LDA predicts that MoP4TaTi2 in Pmm2 has an average volume per atom of 15 Å^3/atom.
HSE06 predicts that CaMgO8Y4 in Amm2 has a calculated band gap E_g of 4.7 eV.